{"formula": "hydroxylated (-111) surface of monoclinic HfO₂ with 2.3 terminal and 2.3 bridging OH groups per nm²", "case": "surface Hf atom (bonded to 6 O, and to Cl of the adsorbate; 1.5 Å below the adsorbate-free surface's top heavy atom) beside intact adsorbed SiCl2, areal coverage of 0.76 per square nanometer", "xc": "PBEsol ΔSCF on r2SCAN+rVV10 geometries", "remark": "its lab check passed, but had no case like this; its calibration, in a metal, may not carry over; at best metastable, as a reacted form is lower; less sure, as electrons probably drifted into a level that the hole pulls down; less sure for a transition metal in a compound", "E_B(Hf 4f7/2) (adsorbate-free surface E_vac = 0, calibrated to one experimental line) [eV]": 21.18}